r²SCAN gives the asymmetric 48° grain boundary (0 -1 0)/(3 -2 0) in δ-Ni2Si (remark: may depend on the cell's size) a ΔV/A of 0.16 Å, a minimum Si–Si separation of 2.50 Å, a shortest Si-Ni contact of 2.17 Å and a minimum Ni–Ni separation of 2.31 Å.